Simulation summary

Calculations on TaV4Ni in Cmmm with r2SCAN meta-GGA yield a mean interatomic distance between tantalum and its 8 nearest neighbouring atoms of 2.628 angstrom. With MACE-MPA-0 (machine-learned potential), we obtain for Ca4Co4SiGeN2 in C2/m a transverse elastic wave velocity in the polycrystal of 2.691 km/s and an elastic-constant Debye temperature TD of 351.8 K. Calculations on a potassium atom occupying a strontium lattice site (K_{Sr}) in rhombohedral BaSrBiAt in R3m (1 in 7) with r2SCAN meta-GGA yield a unit cell dimension a of 5.055 angstrom, a lattice parameter c of 25.00 angstrom, an average distance from the dopant site to its 6 nearest neighbors of 3.640 angstrom and a relative variation of the volume per atom of 0.606 %. Calculations on a platinum atom occupying a gold lattice site (Pt_{Au}) in orthorhombic AuGa in Pnma (1 in 16) with DFT (PBEsol) yield a ΔE_sub of -0.9 eV. With DFT (PBEsol), we obtain for Te substituting for Se in Hf4AlC2Se in P-6m2 (1 in 4) an electronic DOS in a window of about ±0.4 eV centered on the Fermi energy of 0.246 states/eV per atom. Calculations on neutral hydrogen at an interstitial site (H_{i}) in monoclinic Ca3Mg2Ag in C2/m (36-atom cell, from the pure elements) with SevenNet-0 (machine-learned potential) yield an energy of formation of -0.6 eV. With SOGGA, we obtain for La2YGa3N6 in C2 an electron band mass of 0.73 mₑ. Calculations on the (101) facet of tetragonal Ti3MoCo2 in P4/mmm (11.4 Å film) with HSE06 hybrid DFT yield an E_vac − EF of 4.0 eV. With HSE12, we obtain for the (110) facet of tetragonal RuCo2Al3 in P4/mmm (4.1 Å film) a spin polarisation near the Fermi level of 43.73 %. With r2SCAN meta-GGA, we obtain for a film, in (010) orientation, of CaIr2B2 (about 9 Å thick, with Mg for the outermost Ca) an electronic DOS in a window of about ±0.2 eV centered on the Fermi energy of 0.339 states/eV per atom. With r2SCAN meta-GGA, we obtain for monoclinic Zr4C2SO in C2/m an electronic DOS in a window of about ±0.4 eV centered on the Fermi energy of 0.284 states/eV per atom. Calculations on hexagonal Sr2Pd6Cu3Ag in P-6m2 with DFT (PBEsol) yield an E_form of -0.3 eV per atom. Calculations on rhombohedral Sb2S2Te in R3m with r2SCAN+D3(BJ) yield an E_form of -0.3 eV per atom. With r2SCAN meta-GGA, we obtain for Sc3CAs in Cmcm an E_form of -1.1 eV per atom. Calculations on a neutral vacant zinc site (Va_{Zn}) in orthorhombic Ba2ZnS3 in Pnma (48-atom cell) with AM05 (remark: doubtful: the moment doesn't fit the electron count, so bands are partly filled on this k-mesh) yield a net spin magnetisation per cell of 1.895 μ_B and a largest local spin magnetic moment μ_spin of 0.481 μ_B. With r2SCAN meta-GGA, we obtain for a germanium atom occupying an arsenic lattice site (Ge_{As}) in tetragonal Sc2Pt8As in P4/mmm (1 in 4) a unit cell dimension a of 3.982 angstrom, a lattice parameter c of 11.12 angstrom, an average distance from the dopant site to its 8 nearest neighbors of 2.530 angstrom and a relative variation of the volume per atom of -0.096 %. Calculations on Sr2Cu2In2Se5S in Cm with r2SCAN meta-GGA yield a mixing energy relative to SrCuInS3 and SrCuInSe3 in the Cmcm structure of 4.503 meV/atom. With HSE06 hybrid DFT, we obtain for the (311) facet of cubic K2Pt in Fm-3m (11.3 Å film) a calculated minimum direct band gap of 1.475 eV. Calculations on a neutral vacant thallium site (Va_{Tl}) (site 2 of 2) in rhombohedral Tl2O in R-3m (24-atom cell, O-rich) with SevenNet-0 (machine-learned potential) (remark: doubtful: it includes the strain energy of another functional's geometry) yield an energy of formation of -0.3 eV. With HSE06 hybrid DFT, we obtain for Al5NP3As in Imm2 a calculated minimum direct band gap of 1.891 eV and a hole conductivity effective mass (directional harmonic mean) of 0.406 mₑ. Calculations on Ca2N2S in C2/c with HSE06 hybrid DFT (remark: doubtful: it includes the strain energy of another functional's geometry) yield an E_form of -1.1 eV per atom. With DFT (PBEsol), we obtain for monoclinic Pd8Au2Te in C2/m an electronic DOS in a window of about ±0.4 eV centered on the Fermi energy of 0.911 states/eV per atom, a shear modulus (VRH average) of 38.87 GPa, a VRH Young's modulus of 109.0 GPa, a ν (Hill average) of 0.402, a polycrystalline longitudinal sound velocity of 4.210 km/s and a transverse elastic wave velocity in the polycrystal of 1.704 km/s. With r2SCAN+D3(BJ), we obtain for a sheet of TaTi2Sn2Se10 in C2/m (2 layers) (remark: doubtful: the cells may differ in a second way, such as a distortion that only some of them made, so their differences needn't come from the stated change) an electronic DOS in a window of about ±0.2 eV centered on the Fermi energy of 0.302 states/eV per atom. Calculations on the (110) facet of monoclinic Sr8RhAu2 in C2/m (7.6 Å film) with r2SCAN meta-GGA yield a surface energy γ of 0.5 J m-2.